With r²SCAN, we obtain for the WSi2/TaN/WSi2 heterostructure with C11b (110) leads and a rocksalt (111) spacer that is N-terminated and 7 atomic planes thick (written from the bottom layer up, lattice-matched with 3:7:3 surface cells, strains up to 3.4%, close-packed rows misoriented by 19° at the lower interface and 19° at the upper) (remark: an idealized interface; a layer is distorted or partly rebuilt; a lower structure may exist) a bottom WSi2 net charge per area (Bader partitioning) of 10.4 e/nm², a Q_Bader/A of the TaN of -17.6 e/nm² and a net Bader charge per unit area of the upper WSi2 of 7.2 e/nm².